Calculated properties

Q: What does DFT (r2SCAN) give for C3Ta4 [P4_122, #91]?
A: The density is 14.51 g/cm³, the energy above competing phases is 34 meV/atom, the cohesive energy is 8.49 eV/atom and the states at Fermi level is 0.35 per eV per atom.

Q: What does r²SCAN+rVV10 give for Cu2S4Zn3 [P3m1, #156] (spin-paired calculation)?
A: The density is 4.68 g/cm³, the cohesive energy is 3.54 eV/atom and the states at Fermi level is 0.028 per eV per atom.

Task: estimate the r²SCAN+U result for La2LiMnO6 [R-3, #148].
Answer: density 6.33 g/cm³, energy above competing phases 52 meV/atom and states at Fermi level 0.51 per eV per atom

Q: What does DFT (r2SCAN) give for Fe2SiTa3 [Pc, #7]?
A: The density is 12.91 g/cm³, the energy above competing phases is 28 meV/atom, the cohesive energy is 6.65 eV/atom and the states at Fermi level is 0.63 per eV per atom.